Simulation summary

[HSE06] phosphorus substituting for arsenic at the Pd(001)/GaAs(001) interface, 1.56×10¹⁴ per cm² (remark: an idealized interface; the same calculation in r2SCAN failed its lab check on Si and Ge): E_rel (As site, GaAs interior, main interface site = 0) = 0.03 eV, relative energy for As-site substitution in the fourth GaAs atomic layer (main interface site = 0) = 0.04 eV, energy at the As site in the second atomic layer of GaAs relative to the main interface site = 0.00 eV
[HSE06] In substituting for Ge or Si at the Si/Si0.75Ge0.25(001) interface, 1.66×10¹⁴ per cm² (remark: the alloy is an ordered stand-in): E_rel (Si site, Si0.75Ge0.25 interior, main interface site = 0) = 0.03 eV, energy of the impurity replacing Si in the third atomic layer of Si0.75Ge0.25 with respect to the main interface site = 0.00 eV, energy at the Si site in the second atomic layer of Si0.75Ge0.25 relative to the main interface site = 0.01 eV, energy of the substitutional solute deep inside the Si region, relative to the primary interface site = 0.19 eV
[HSE06] Y in place of Ti at the interface of C49-TiSi2(010) on Si(001), 1.69×10¹⁴ per cm² (remark: the contact is strongly strained; a lone dopant may differ; an idealized interface; the same calculation in r2SCAN failed its lab check): layer-resolved impurity site energy, titanium site, atomic layer 2 of C49-TiSi2, vs. main interface site = 0.00 eV, impurity energy on the titanium sublattice deep inside C49-TiSi2, measured from the main interface site = 1.60 eV
[r2SCAN] carbon sitting on arsenic or phosphorus sites where the In0.5Ga0.5As layer meets the underlying InP(001), 1.43×10¹⁴ per cm²: E_rel (P site, InP interior, main interface site = 0) = 0.22 eV, E(P site, 6th atomic layer of InP) − E(main interface site) = 0.20 eV, relative energy for P-site substitution in the fourth InP atomic layer (main interface site = 0) = 0.16 eV, energy at the P site in the second atomic layer of InP relative to the main interface site = 0.10 eV, site energy w.r.t. the main interface site (substituting for As, 1st In0.5Ga0.5As atomic layer) = 0.00 eV, E_rel (As site, In0.5Ga0.5As interior, main interface site = 0) = -0.08 eV
[r2SCAN] interfacial carbon impurity on germanium lattice sites, NiGe(001) on Ge(001), 1.03×10¹⁴ per cm² (remark: another sort of site lies lower; the contact is strongly strained; an idealized interface; this method failed its lab check): E_rel (Ni site, NiGe interior, main interface site = 0) = 1.09 eV, E_rel (Ge site, NiGe interior, main interface site = 0) = 1.15 eV
[r2SCAN] substitutional Be on the Ga site at the HfN(111)/GaN(0001) interface, 2.85×10¹⁴ per cm² (remark: another sort of site lies lower; a lone dopant may differ; an idealized interface; this method failed its lab check on Si and Ge): E_rel (Ga site, GaN interior, main interface site = 0) = 1.25 eV, ΔE vs. main interface site (replacing Ga, GaN atomic layer 5) = 0.81 eV, energy of the impurity replacing Ga in the third atomic layer of GaN with respect to the main interface site = 0.41 eV, site energy w.r.t. the main interface site (substituting for Ga, 1st GaN atomic layer) = 0.00 eV, energy at the Hf site in the second atomic layer of HfN relative to the main interface site = -0.34 eV
[r2SCAN] Ga_Si at the WSi2(110)/Si(001) interface, 1.12×10¹⁴ per cm² (remark: an idealized interface; this method failed its lab check): energy of the substitutional solute deep inside the Si region, relative to the primary interface site = 1.05 eV, energy at the substitutional site in the seventh Si atomic layer relative to the main interface site = 0.99 eV, relative energy (Si site in the 3rd Si atomic layer vs. main interface site) = 0.56 eV, relative energy (Si site in the 2nd Si atomic layer vs. main interface site) = 0.28 eV, energy on the substitutional site in the first atomic layer of Si relative to the main interface site = 0.24 eV, site energy w.r.t. the main interface site (substituting for Si, 1st WSi2 atomic layer) = 0.00 eV
[HSE06] interfacial carbon impurity on silicon lattice sites, NiSi(001) on Si(001), 1.12×10¹⁴ per cm² (remark: another sort of site lies lower; the contact is strongly strained; an idealized interface; the same calculation in r2SCAN failed its lab check): energy of the substitutional solute deep inside the Si region, relative to the primary interface site = 1.02 eV, relative energy (Si site in the 3rd Si atomic layer vs. main interface site) = 0.51 eV, relative energy (Si site in the 2nd Si atomic layer vs. main interface site) = 0.00 eV, E_rel (Si site, NiSi interior, main interface site = 0) = 3.53 eV